PET-OMat-S (machine-learned potential) predicts that Nb3V(100) surface [Pmma, orthorhombic] (8.0 Å thick film) has a surface energy per unit area of 2.15 J/m2.

rigid-ion Morse (force field) gives Ti3GeO8 [P2, monoclinic] a ΔE_mix vs. Pbcn GeO2 and Pbcn TiO2 of 5.734 meV per atom.

PBEsol predicts that the (010) surface of CsRbSiBrI5 [Imm2] (11.9 Å film) has an ionization potential of 5.53 eV.

PBEsol+D3(BJ) predicts that a two-dimensional (2D) nanosheet of InGaSeTe [P3m1, trigonal] (2 ML) has a calculated minimum direct band gap of 0.388 eV.

PBE+D3(BJ) predicts that BiTeCl [P63mc, hexagonal] has a V/N of 32.2 Å3/atom.

PBEsol gives the (001) surface of CsSrBr3 [Pnma] (12.1 Å film) an electron affinity (EA) of 2.52 eV.

PBE+D3(BJ) predicts that Ga3Al3As2PSb3 [P31m, trigonal] has an enthalpy of formation of -0.22 eV per atom.

MACE-MPA-0 (machine-learned potential) predicts that Cd2Zn4Se3Te3 [P3m1, trigonal] has an enthalpy of formation of -0.57 eV per atom.

r2SCAN predicts that Ni substituting for Ir (site 2 of 2) in PaIr3 [P4/mmm] (under +2.4% of biaxial strain in the (001) plane, 1 in 24) has a substitutional energy of 0.70 eV.

PBE predicts that TiRuO4 [Cmmm, orthorhombic] has a V/N of 10.8 Å3/atom.

MACE-MPA-0+D3(BJ) (machine-learned potential) predicts that W3MoS6Se2 [Cm, monoclinic] has an enthalpy of formation of -0.87 eV per atom.

PBE gives chalcopyrite CdSnP2 a C44 of 39.10 GPa, a Poisson's ratio (Voigt–Reuss–Hill average) of 0.283, a longitudinal acoustic velocity (polycrystalline average) of 4.540 km s⁻¹, a polycrystalline transverse sound velocity of 2.495 km s⁻¹ and a Debye temperature ΘD from the average sound velocity of 278.9 K. As measured, CdSnP2 (I-42d) has a Debye temperature of 264 K (chalcopyrite).

PBE0@PBE predicts that a two-dimensional (2D) nanosheet of ordered Sn0.5Ge0.5Se [P21/m, monoclinic] (2 ML) has a calculated band-gap energy of 1.69 eV.

revTPSS gives a neutral Se vacancy in Mg3HgS3Se [Pm] (32-atom cell) a calculated widest DOS gap near the Fermi level EF of 1.994 eV and a calculated energy of the lowest unoccupied state relative to the highest occupied state of 1.994 eV.

PET-OMAD-S (machine-learned potential) predicts that ScVSi2 [Pmn21, orthorhombic] (remark: without LO-TO splitting) has an ω_max(Γ) of 437 cm^-1.

PBE+D3(BJ) gives MoReSn2S8 [P3m1] a density of states within about 0.4 eV of the Fermi energy of 0.221 states/eV per atom.

PET-OMat-S+D3(BJ) (machine-learned potential) gives GaSb(110) surface (4.4 Å thick film) a surface energy per unit area of 0.58 J/m2.

PBEsol gives Hg2Zn3S2Te3 [Cm, monoclinic] a cell length a of 7.316 Å, a unit-cell parameter b of 4.224 Å and a unit-cell edge length c of 17.61 Å.

PBEsol gives ordered NbAs0.5P0.5(010) surface [Imm2, orthorhombic] (6.9 Å thick film) (remark: doubtful: it includes the strain energy of another functional's geometry) a surface energy per unit area of 2.66 J/m2.

PET-OMAD-S (machine-learned potential) gives a neutral Ge vacancy defect (site 5 of 8) in Ge8S2Se3Te3 [Pm, monoclinic] (32-atom simulation cell, with respect to the elemental phases) (remark: doubtful: it includes the strain energy of another functional's geometry) an E_form of 0.45 eV.

PBEsol gives a P dopant on a C site (next to 3 Si and 1 Ti) in TiSiC2 [R3m, rhombohedral] (7.14% P doping) (remark: doubtful: the moment doesn't fit the electron count, so bands are partly filled on this k-mesh) a total magnetization of the cell of 0.552 μ_B and a largest local spin magnetic moment μ_spin of 0.089 μ_B.

PBEsol gives alpha-LiAlO2(11-20) surface (5.7 Å thick film) an electron affinity (EA) of 2.54 eV.

PBEsol gives P substituting for S (site 1 of 3) in a sheet of Ge2S3Se (16.7% P) (remark: doubtful) a workfunction of 5.65 eV.

PBE predicts that a neutral O vacancy (site 1 of 2) in Mg2GeSiO6 [R3] (40-atom cell, from the pure elements) (remark: doubtful: it includes the strain energy of another functional's geometry) has an E_form of 4.76 eV.